Task: estimate the PBEsol result for In on Ta's site next to a vacancy of Ta in theta-TaN (P-6m2) (in the lowest form on its migration path) (remark: a rival form or path lies close; not checked against measurements).
Answer: relaxation volume 0.3 Å³

Task: estimate the r2SCAN result for polar orthorhombic (Pca21) ZrO<sub>2</sub> with C on 6.25% of the cation sites (σ = 0, Zr<sub>30</sub>C<sub>2</sub>O<sub>64</sub> SQS (one configuration), monodomain, direction 1 = longest axis, direction 3 = +P defined from the fluorite structure) (remark: not checked against measurements).
Answer: stiffness tensor element c<sub>11</sub> 316 GPa, stiffness tensor element c<sub>22</sub> 349 GPa, stiffness tensor element c<sub>33</sub> 362 GPa, stiffness tensor element c<sub>23</sub> 120 GPa, stiffness tensor element c<sub>13</sub> 102 GPa and stiffness tensor element c<sub>12</sub> 117 GPa

Task: estimate the PBEsol result for a single Cu adatom on W(110) with In in a quarter of its top layer (remark: the same calculation in r2SCAN+rVV10 missed its lab check on metal adatoms; the added element's arrangement is assumed).
Answer: ΔE<sub>ads</sub> from the free atom (negative = exothermic) -3.825 eV

Q: What does transition-state theory on rev-vdW-DF2//r²SCAN+rVV10 give for H2 adsorbed on a full inhibitor layer of butylphosphonic acid (bound by BuPO3H2 + OH* → PC4H10O3* + H2O; 4.7 per nm²) on OH-terminated amorphous Ta<sub>2</sub>O<sub>5</sub> (4.7 OH nm⁻²) (cell footprint 1.27 nm², gas pressure set to 10 Pa) (remark: r2SCAN+rVV10 missed its lab check on layers' densities and losses; one patch of a glass that a learned potential made; the reference surface relaxed to a lower form; the slab has a lower form)?
A: The log10(θ) at adsorption-desorption equilibrium for the intact molecule, 250 °C, reactions ignored is -7.7.

Q: What does HSE06 on r²SCAN+rVV10 geometries give for a vacuum-separated Hf<sub>0.5</sub>Zr<sub>0.5</sub>O<sub>2</sub> (101) slab containing 8 cation planes and constructed from the non-centrosymmetric orthorhombic structure (space group Pca2_1) (polar axis c, Hf and Zr in alternate planes, with 1 × (O replaced by N on the positive face and O replaced by F on the negative face) per 37 Å² cell) (remark: this method missed its lab check; the k-mesh can miss a band edge)?
A: The ionisation energy from the bulk band edge (polarisation's positive face) is 7.53 eV and the bulk-based ionization potential (IP) of the negative polar face is 8.13 eV.

Q: What does ωB97M-V//ωB97X-D3(BJ) give for the gas-phase dissociation Zr(OMe)3⁺ → Zr(OMe)2⁺ + OCH3 (remark: not checked against measurements)?
A: The dissociation energy at 0 K is 4.99 eV.

Q: What does r²SCAN ΔSCF on r²SCAN+rVV10 geometries give for a surface Mo atom (bonded to 10 Mo, and to C of the adsorbate; level with the adsorbate-free surface's top heavy atom; one of 4 alike) beside reacted HfCp2Me2 (split into C11H13Hf (on Mo) and CH3 (on Mo)) on adsorbate-free Mo(110) (coverage = 0.89/nm2) (remark: its lab check passed, but had no case like this; other products may be lower)?
A: The binding energy of the Mo 3d5/2 photoemission line (zero at the Fermi level, calibrated using one measured line) is 227.74 eV, the Mo 3d5/2 binding energy shift relative to the substrate peak is -0.16 eV, the Mo 3d5/2 core-level shift excluding final-state screening, relative to the same line of the substrate is -0.01 eV and the ΔBE_final(Mo 3d5/2) vs. substrate peak is -0.15 eV.

Q: What does r²SCAN+rVV10 give for the reaction B-O + H2O → B-OH + H-O of one molecule with one B-O bond in Si<sub>28</sub>B<sub>6</sub>P<sub>4</sub>O<sub>75</sub> glass (a borophosphosilicate with Si, B and P in the atomic proportions 14:3:2) (at one 1.36 Å bond picked for a low product, with the attacked B bonded to 3 O, and the leaving O to 1 B and 1 Si at an angle of 149° to the bond, at the transition state) (remark: the glass is a bond-switching model)?
A: The Bader effective charge of the B being attacked is 2.44 e, the Bader charge q(O) of the leaving atom is -1.53 e, the Bader charge of the oxygen from the molecule is -1.33 e and the Bader charge on the transferred H atom is 0.64 e.

Q: What does harmonic transition-state theory on rev-vdW-DF2 give for Si<sub>3</sub>H<sub>8</sub>* dissociation into SiH<sub>3</sub>SiH<sub>2</sub>SiH<sub>2</sub>* and H* on the Si-terminated C49-TiSi<sub>2</sub>(021) surface (a < c < b) (remark: this method missed its lab check on barriers; the barrier may be too low, as DFT didn't follow the whole path)?
A: The lg(k<sub>rev</sub>/s⁻¹) at 300 °C, site-normalised, unit coverages is 5.7 and the log10 of the reactive sticking probability at 300 °C is 0.0.

Task: estimate the binary-encounter-Bethe (BEB) theory on Hartree-Fock orbitals with an ωB97M-V threshold result for gaseous HC3N (name: cyanoacetylene).
Answer: maximum total electron ionization cross section σ<sub>max</sub> 6.56 Å²

Task: estimate the LAK result for ZnAu<sub>3</sub> (No. 64) (r2SCAN-optimized geometry, lattice parameters a > b > c).
Answer: ballistic-limit conductance per cross-sectional area, current crossing the (001) plane 0.442 ×10¹⁵ S/m², ballistic-limit conductance per cross-sectional area, current crossing the (100) plane 0.404 ×10¹⁵ S/m², ballistic-limit conductance per cross-sectional area, current crossing the (010) plane 0.454 ×10¹⁵ S/m², ballistic-limit conductance per cross-sectional area, current crossing the (110) plane 0.454 ×10¹⁵ S/m², ballistic-limit conductance per cross-sectional area, current crossing the (101) plane 0.442 ×10¹⁵ S/m² and ballistic-limit conductance per cross-sectional area, current crossing the (011) plane 0.458 ×10¹⁵ S/m²

Q: What does PBEsol on HSE06 geometries give for an Ag<sub>Si</sub> center in quartz (SiO<sub>2</sub>) (No. 154) (charge -2, spin 1/2, about C2 symmetry, nucleus: Si with 4 O at 1.55 to 1.66 Å, 3.34 Å from the atom with the most spin, mean of 2 alike)?
A: The integrated spin magnetization in the atom's Voronoi volume is 0.005 electrons.

Q: What does HSE06-D3(BJ)//r²SCAN+rVV10 give for the reaction O-H* + Ru(cymene)(chd) → O-Ru(chd)(cymene·H)* (Ru(cymene)(chd) = (1,3-cyclohexadiene)(p-cymene)ruthenium) on Cu<sub>2</sub>O(100) with 5.6 bridging OH per 100 Å² (model for the native oxide on copper) (A = 1.43 nm² per cell) (remark: not checked against measurements)?
A: The ΔE<sub>r</sub> for forming the adsorbed products from the non-interacting reactants is 0.26 eV.

Q: What does CCSD(T)//ωB97X-D3(BJ) give for the gas-phase dissociative electron attachment e⁻ + AsO2F → AsO2⁻ + F (remark: not checked against measurements)?
A: The thermochemical threshold E<sub>th</sub>(0 K) is 0.40 eV.

Q: What does r2SCAN give for oxygen vacancy (V_O) in the vicinity of the Al<sub>2</sub>O<sub>3</sub>/GaN(0001) interface (GaN(0001)/a-Al<sub>2</sub>O<sub>3</sub>, Ga face, interface 1, 2.7 Å into a-Al<sub>2</sub>O<sub>3</sub>, site coordinated by 3 Al, Fermi energy at the GaN valence-band edge, vs. O<sub>2</sub> molecules) (remark: one site in one model; a nearby site is lower; a lower state of another sort isn't counted; not checked against measurements)?
A: The formation energy for a defect charge of 0 is 6.61 eV.

Q: What does r²SCAN + transition-state theory with r²SCAN vibrations give for a V<sub>Sc</sub> center in ScSi (No. 63) (remark: this method missed its lab check on diffusion in compounds)?
A: The log10 D<sub>d</sub> ∥ c (defect diffusivity in cm²/s, T = 300 °C) is -21.1.

Q: What does rev-vdW-DF2 give for beta-PtO<sub>2</sub> (No. 58) (remark: not checked against measurements)?
A: The harmonic-phonon reaction free energy for formation from solid Pt and O<sub>2</sub> gas (200 °C, 1 bar) is -0.275 eV atom⁻¹, the harmonic-phonon reaction free energy for formation from solid Pt and O<sub>2</sub> gas (300 °C, 1 bar) is -0.208 eV atom⁻¹ and the harmonic-phonon reaction free energy for formation from solid Pt and O<sub>2</sub> gas (400 °C, 1 bar) is -0.142 eV atom⁻¹.

Task: estimate the r2SCAN result for an O atom (bonded to 1 In and 3 Zn; 3.95 Å from the defect) at interstitial H (charge -1; as a hydroxyl; nearest metals Zn at 2.4 Å, Zn at 2.4 Å, Ga at 2.5 Å, In at 2.9 Å and Ga at 2.9 Å) in low-density a-InGaZnO<sub>4</sub> model with ρ = 5.53 g·cm⁻³ (remark: not checked against measurements; a learned potential made the glass; metals trap two of the electrons, and in HSE06 such forms are almost never as stable as charge +1; includes a lasting rearrangement of the glass; without the cell's charged background, about 0.2 eV higher per unit of positive charge; with the core hole its sign may differ).
Answer: initial-state O 1s core-level binding energy shift relative to the O average in the defect-free film -0.30 eV and initial-state oxygen 1s core-electron binding energy minus that of the same atom without the defect -0.17 eV

Q: What does HSE06 give for N on O's site in amorphous In-Ga-Zn oxide (In:Ga:Zn = 2:1:1) (at an O site originally bonded to Zn at 1.94 Å, In at 2.12 Å, In at 2.14 Å, In at 2.19 Å) (remark: a learned potential made the glass; not checked against measurements, and a related check on crystals missed; one site in one model)?
A: The reaction energy ΔE for V_O (charge 0) + ½N<sub>2</sub> → filled site (charge -1) with E<sub>F</sub> at the conduction band minimum (negative if favourable) is 0.31 eV and the reaction energy ΔE for V_O (charge +2) + ½N<sub>2</sub> → filled site (charge -1) with E<sub>F</sub> at the conduction band minimum (negative if favourable) is 0.04 eV.

Task: estimate the LDA result for perovskite BaTiO3 ((110) film at +2% biaxial strain, space group Cm, pseudocubic axes a ≤ b, single domain at 0 K and fixed strain) (remark: the same calculation in r2SCAN+rVV10 missed its lab check; the cell is polar, so this may be a frozen ferroelectric's response; r2SCAN+rVV10 missed a lab check of how strain shifts anatase's soft mode).
Answer: induced OOP polarization at 1 MV/cm (dielectrically softer sense) 5.99 μC/cm² and out-of-plane energy storage density at 1 MV/cm (softer polarity) 3.10 J/cm³

Task: estimate the r2SCAN result for an extra H atom in amorphous Ru50Ta50 (mean over cells, at the highest saddle of the easiest endless path) (remark: a learned potential made the glass).
Answer: distance from H to the nearest host atom 1.79 Å and coordination number of H 3

Q: What does scalar-relativistic PBE0 give for a single gas-phase pair of neutral C and Na atoms (lowest potential curve found, separated-atom asymptote set to zero) (remark: not checked against measurements)?
A: The pair interaction energy at an interatomic distance of 0.3 Å is 739.2 eV, the pair interaction energy at an interatomic distance of 0.35 Å is 523.9 eV, the pair interaction energy at an interatomic distance of 0.4 Å is 375.1 eV, the pair interaction energy at an interatomic distance of 0.45 Å is 271.6 eV, the pair interaction energy at an interatomic distance of 0.5 Å is 199.1 eV and the pair interaction energy at an interatomic distance of 0.6 Å is 111.2 eV.

Q: What does r²SCAN+rVV10 give for the band of the Al-N stretch of NH2 bonded to Al (mixed with the rock of NH2 bonded to Al; motion of the slab's own bonds; the higher in wavenumber of 2 such; one mode per cell) at the reacting site before the step N-H* + Hf(NMe2)4 → N-Hf(NMe2)3* + HNMe2 on AlN(10-10), with one NH2 on each top Al and one H on each top N (0.9 nm² cell)?
A: The harm. freq. is 751 cm-1.

Task: estimate the PBE0-D3(BJ)//ωB97X-D3(BJ) result for the gas-phase dissociative ionization e⁻ + Mo(PhEt)(CO) → Mo(PhEt)⁺ + CO + 2 e⁻ (PhEt: ethylbenzene) (remark: not checked against measurements).
Answer: thermochemical threshold E<sub>th</sub>(0 K) 7.89 eV